CuLaSrTe3(010) surface [P2_1/m, no. 11], 8.7 Å slab by r2SCAN meta-GGA -> surface energy 0.54 J/m²
CaSr4O5(001) surface [I4/m, no. 87], 7.6 Å slab by HSE06 hybrid DFT -> electron affinity 0.91 eV
Rb2AgCoCl6 [Fm-3m] by r2SCAN meta-GGA -> lattice constant a 9.898 Å
KInSbH [R3m], (11-20) surface, 13.6 Å film by r2SCAN meta-GGA -> calculated band gap 1.43 eV
HgMg4SeTe4 [Imm2, no. 44] by LAK (remark: doubtful: it includes the strain energy of another functional's geometry) -> formation energy -0.82 eV per atom
yttrium(III) selenide(0001) surface [R-3c, no. 167], 9.6 Å slab by DFT-LDA (remark: doubtful: it includes the strain energy of another functional's geometry) -> surface energy 0.20 J/m²
Mg3Si2(100) surface [P4_32_12, no. 96], 10.4 Å slab by GGA-PBEsol -> density of states within about 0.2 eV of the Fermi level 0.324 states/eV per atom
NbPdSi [Pnma] by TM (remark: doubtful: it includes the strain energy of another functional's geometry) -> formation energy -0.79 eV per atom